Formula  System  Method  Remark  Result
reaction of the SiGe model cluster Si(GeH3)(OH)2-GeH3 with OH⁻ and N(CH3)4⁺ in water that breaks the Si–Ge bond  3 further explicit waters, etchant at 1 mol/L, its parts already together, associative path  ωB97M-V/C-PCM//B3LYP-D4  this method missed its lab check  G_rel of the reactant complex (RC) at 25 °C, with the infinitely separated reactants set to zero -36.7 kJ mol⁻¹; ΔG of TS1 for Si-O bond formation at 25 °C with respect to the separate reactants 16.8 kJ mol⁻¹; Gibbs free energy of the first intermediate (adduct) relative to the separated reactants at 25 °C -22.7 kJ mol⁻¹; G(TS2) − G(separated reactants) for the Si–Ge bond-breaking step at 25 °C -21.5 kJ mol⁻¹; ΔG of the second intermediate vs. separated reactants (bond broken, new group bound to the center, 25 °C) -67.2 kJ mol⁻¹; free energy of the H-transfer transition state TS3 relative to the isolated reactants at 25 °C -50.6 kJ mol⁻¹
aqueous-phase scission of the silicon–oxygen bond in Si(OSiH3)(OH)F-OSiH3 (a molecular model for SiO2) by the F⁻ ion  3 further explicit waters, etchant at 1 mol/L, associative path  PBE0-D3(BJ)/SMD//B3LYP-D4  this method missed its lab check  G_rel of the reactant complex (RC) at 25 °C, with the infinitely separated reactants set to zero 13.4 kJ mol⁻¹; ΔG of TS1 for Si-F bond formation at 25 °C with respect to the separate reactants 33.8 kJ mol⁻¹; Gibbs free energy of the intermediate (adduct) relative to the separated reactants at 25 °C 8.3 kJ mol⁻¹; G(TS2) − G(separated reactants) for the Si–O bond-breaking step at 25 °C 69.0 kJ mol⁻¹; ΔG(separated reactants → product complex) at 25 °C 21.2 kJ mol⁻¹
the aqueous cleavage of the Si-O bond of Si(OH)2F-OSi(OH)3 (a cluster model of SiO2) by OH⁻  4 further explicit waters, etchant at 1 mol/L, associative path  r2SCAN-D4/SMD//B3LYP-D4  this method missed its lab check  G_rel of the reactant complex (RC) at 25 °C, with the infinitely separated reactants set to zero -46.6 kJ mol⁻¹; first transition-state free energy with respect to infinitely separated reactants (silicon–oxygen bond formation and hydrogen transfer, 25 °C) -18.6 kJ mol⁻¹; Gibbs free energy of the intermediate (adduct) relative to the separated reactants at 25 °C -42.1 kJ mol⁻¹; G(TS2) − G(separated reactants) for the Si–O bond-breaking step at 25 °C -9.0 kJ mol⁻¹; ΔG(separated reactants → product complex) at 25 °C -36.6 kJ mol⁻¹
the aqueous cleavage of the Si-N bond of Si(NHSiH3)(NH2)2-NHSiH3 (a cluster model of silicon nitride) by H3PO4  3 further explicit waters, etchant at 1 mol/L, associative path  ωB97M-V/C-PCM//B3LYP-D4  this method missed its lab check  G_rel of the reactant complex (RC) at 25 °C, with the infinitely separated reactants set to zero -3.4 kJ mol⁻¹; ΔG of TS1 for Si-O bond formation at 25 °C with respect to the separate reactants 14.2 kJ mol⁻¹; Gibbs free energy of the first intermediate (adduct) relative to the separated reactants at 25 °C -20.7 kJ mol⁻¹; TS2 free energy vs. free reactants (2 H transfers, 25 °C) 8.6 kJ mol⁻¹; G_rel of intermediate 2 (adduct, 25 °C, reference: reactants at infinite separation) -25.2 kJ mol⁻¹; Gibbs free energy of TS3 (Si-N bond cleavage) relative to the separated reactants at 25 °C -14.0 kJ mol⁻¹
the aqueous oxidation of the Ge-Sn bond of GeH3-SnH3 (a cluster model of GeSn) by peracetic acid  3 further explicit waters, etchant at 1 mol/L, one-step oxidation  r2SCAN-D4/SMD//B3LYP-D4  this method missed its lab check  G_rel of the reactant complex (RC) at 25 °C, with the infinitely separated reactants set to zero 24.2 kJ mol⁻¹; Gibbs energy of activation Δ‡G at 25 °C referenced to the separated reactants (Ge–O and Sn–O bond making, Ge–Sn and O–O bond breaking) 80.6 kJ mol⁻¹; ΔG(separated reactants → product complex) at 25 °C -333.4 kJ mol⁻¹
NH3 attack on SiF3-F with Si–F cleavage in water  3 further explicit waters, etchant at 1 mol/L, associative path  LC-ωPBE-D3(BJ)/SMD//B3LYP-D4  this method missed its lab check  G_rel of the reactant complex (RC) at 25 °C, with the infinitely separated reactants set to zero 32.0 kJ mol⁻¹; Gibbs free energy of the first intermediate (adduct) relative to the separated reactants at 25 °C -69.4 kJ mol⁻¹; TS2 free energy vs. free reactants (2 H transfers, 25 °C) -20.3 kJ mol⁻¹; G_rel of intermediate 2 (adduct, 25 °C, reference: reactants at infinite separation) -16.9 kJ mol⁻¹; TS3 free energy referenced to the free reactants (Si-N bond making, 25 °C) 6.9 kJ mol⁻¹; relative free energy ΔG of the adduct INT3 at 25 °C with the separated reactants as reference -56.1 kJ mol⁻¹
aqueous cleavage of the Si-Si bond of Si(OSiH3)3-SiH3 (a cluster model of silicon under its native oxide) by water  3 further explicit waters, in pure water, associative path  ωB97M-V/SMD//B3LYP-D4  this method missed its lab check  G_rel of the reactant complex (RC) at 25 °C, with the infinitely separated reactants set to zero 30.6 kJ mol⁻¹; Gibbs activation energy ΔG‡ of TS1 measured from the separate reactants (2 H transfers with formation of the Si-O bond, 25 °C) 95.2 kJ mol⁻¹; Gibbs free energy of the first intermediate (adduct) relative to the separated reactants at 25 °C 83.5 kJ mol⁻¹; free energy of the hydrogen-transfer transition state TS2 with respect to the isolated reactants at 25 °C 86.2 kJ mol⁻¹; G_rel of intermediate 2 (adduct, 25 °C, reference: reactants at infinite separation) 75.4 kJ mol⁻¹; Gibbs energy of the third transition state relative to the separated reactants (Si-Si breaks and H transfer, 25 °C) 114.3 kJ/mol
SiH2-Si + H2O2 reaction (aqueous Si-Si oxidation, Si(100) modeled as an edge of the H-terminated Si10 cage)  3 further explicit waters, etchant at 1 mol/L, multistep oxidation  PBE0-D3(BJ)/SMD//B3LYP-D4  this method missed its lab check  G_rel of the reactant complex (RC) at 25 °C, with the infinitely separated reactants set to zero 27.0 kJ mol⁻¹; free energy of the intermediate before bond cleavage with respect to the isolated reactants at 25 °C 101.0 kJ mol⁻¹; Gibbs free energy of TS2 (Si–O bond formation, Si–Si and O–O bond cleavage) relative to the separated reactants at 25 °C 125.1 kJ mol⁻¹; ΔG(separated reactants → product complex) at 25 °C -416.0 kJ mol⁻¹
the aqueous oxidation of the Si-H bond of Si(SiH3)3-H (a cluster model of silicon) by H2O2  3 further explicit waters, etchant at 1 mol/L, multistep oxidation  DLPNO-CCSD(T)/CBS//B3LYP-D4 plus ωB97M-V/SMD solvation  this method missed its lab check  G_rel of the reactant complex (RC) at 25 °C, with the infinitely separated reactants set to zero 32.9 kJ mol⁻¹; Gibbs activation energy ΔG‡ of TS1 measured from the separate reactants (2 H transfers with formation of the Si-O bond, 25 °C) 131.9 kJ mol⁻¹; Gibbs free energy of the intermediate (adduct) relative to the separated reactants at 25 °C 130.3 kJ mol⁻¹; relative Gibbs energy of TS2 at 25 °C (forming H–O, breaking Si–H and O–O, separated reactants = 0) 156.3 kJ mol⁻¹; ΔG(separated reactants → product complex) at 25 °C -382.5 kJ mol⁻¹
aqueous cleavage of the P-O bond of [PH(O)2-OPH(O)2]²⁻ by water  3 further explicit waters, in pure water, associative path  ωB97M-V/SMD//B3LYP-D4  this method missed its lab check; continuum solvation is poor at so high a charge  G_rel of the reactant complex (RC) at 25 °C, with the infinitely separated reactants set to zero -3.1 kJ mol⁻¹; Gibbs activation energy ΔG‡ of TS1 measured from the separate reactants (2 H transfers with formation of the P-O bond, 25 °C) 124.7 kJ mol⁻¹; Gibbs free energy of the intermediate (adduct) relative to the separated reactants at 25 °C 96.2 kJ mol⁻¹; ΔG(separated reactants → product complex) at 25 °C -22.8 kJ mol⁻¹
aqueous cleavage of the B-O bond of [B(OH)F2-OSiH3]⁻ (a cluster model of borosilicate glass) by water  3 further explicit waters, in pure water, dissociative path  ωB97M-V/C-PCM//B3LYP-D4  this method missed its lab check  G_rel of the reactant complex (RC) at 25 °C, with the infinitely separated reactants set to zero 11.6 kJ mol⁻¹; ΔG(intermediate) vs. separated reactants (bond broken, site left vacant, 25 °C) 87.4 kJ mol⁻¹; ΔG(separated reactants → product complex) at 25 °C 22.2 kJ mol⁻¹
wet-chemical Si-H bond oxidation by aqueous H2O2 in a Si(SiH3)(OH)2-H cluster representing silicon  3 further explicit waters, etchant at 1 mol/L, multistep oxidation  ωB97M-V/SMD//B3LYP-D4  this method missed its lab check  G_rel of the reactant complex (RC) at 25 °C, with the infinitely separated reactants set to zero 21.4 kJ mol⁻¹; Gibbs free energy of the intermediate (adduct) relative to the separated reactants at 25 °C 75.9 kJ mol⁻¹; Gibbs free energy of TS2 (H–O formation, Si–H and O–O cleavage, H transfer) relative to the separated reactants at 25 °C 122.9 kJ mol⁻¹; ΔG(separated reactants → product complex) at 25 °C -435.0 kJ mol⁻¹
the aqueous cleavage of the Si-N bond of Si(OH)3-NHSiH3 (a cluster model of silicon nitride) by NH2OH (by its O)  3 further explicit waters, etchant at 1 mol/L, associative path  r2SCAN-D4/SMD//B3LYP-D4  this method missed its lab check  G_rel of the reactant complex (RC) at 25 °C, with the infinitely separated reactants set to zero 6.2 kJ mol⁻¹; ΔG of TS1 for Si-O bond formation at 25 °C with respect to the separate reactants 68.7 kJ mol⁻¹; Gibbs free energy of the first intermediate (adduct) relative to the separated reactants at 25 °C 46.6 kJ mol⁻¹; free energy of the hydrogen-transfer transition state TS2 with respect to the isolated reactants at 25 °C 41.7 kJ mol⁻¹; G_rel of intermediate 2 (adduct, 25 °C, reference: reactants at infinite separation) 29.7 kJ mol⁻¹; Gibbs free energy of TS3 (Si-N bond cleavage) relative to the separated reactants at 25 °C 32.9 kJ mol⁻¹
the aqueous cleavage of the Si-O bond of Si(OH)2-O in the ring Si(OH)2O(SiH2O) (a cluster model of strained SiO2) by HF2⁻  3 further explicit waters, etchant at 1 mol/L, associative path  ωB97M-V/SMD//B3LYP-D4  this method missed its lab check  G_rel of the reactant complex (RC) at 25 °C, with the infinitely separated reactants set to zero 8.7 kJ mol⁻¹; first transition-state free energy with respect to infinitely separated reactants (silicon–fluorine bond formation and hydrogen transfer, 25 °C) 18.9 kJ mol⁻¹; Gibbs free energy of the intermediate (adduct) relative to the separated reactants at 25 °C -34.3 kJ mol⁻¹; G(TS2) − G(separated reactants) for Si–O bond breaking with H transfer at 25 °C -33.1 kJ mol⁻¹; ΔG(separated reactants → product complex) at 25 °C -100.1 kJ mol⁻¹
water attack on cluster-modeled Sc2O3 (ScF2(H2O)-OSc(OH)2(H2O)) with Sc-O bond rupture in aqueous solution  3 further explicit waters, in pure water, hydrolysis  LC-ωPBE-D3(BJ)/SMD//B3LYP-D4  this method missed its lab check; includes the metal's uptake of water; the metal may hold too few waters; forms with a further bridge, which can be much lower, were left out  G_rel of the reactant complex (RC) at 25 °C, with the infinitely separated reactants set to zero -70.1 kJ mol⁻¹; ΔG‡ (Sc–O cleavage, 25 °C, vs. separated reactants) -17.5 kJ mol⁻¹; ΔG(separated reactants → product complex) at 25 °C -38.1 kJ mol⁻¹
the aqueous cleavage of the Si-Sn bond of SiH3-SnH3 (a cluster model of SiGeSn) by water  3 further explicit waters, in pure water, direct path with no adduct  ωB97M-V/C-PCM//B3LYP-D4  this method missed its lab check  G_rel of the reactant complex (RC) at 25 °C, with the infinitely separated reactants set to zero 33.7 kJ mol⁻¹; ΔG_TS1 vs. isolated reactants (Si-O forms, Si-Sn breaks, H transfer, 25 °C) 77.9 kJ mol⁻¹; Gibbs free energy of the intermediate (bond cleaved, new group on the central atom) relative to the separated reactants at 25 °C 66.0 kJ mol⁻¹; TS2 free energy vs. free reactants (2 H transfers, 25 °C) 70.5 kJ mol⁻¹; ΔG(separated reactants → product complex) at 25 °C -29.5 kJ mol⁻¹